bilayer of GaSe-type Ga2SSe (Se-Ga-Ga-S from the bottom) on H-MoTe2 midway between AbA BaaB and AbA CbbC stacking, stacking sequence read from the bottom up, capital letters denote anions, lattice-matched by strain | rev-vdW-DF2 (remark: not checked against measurements; sensitive to the choice of valence shells) | energy relative to AbA BaaB stacking 22.12 meV per unit cell | interlayer distance between facing atomic planes 3.473 Å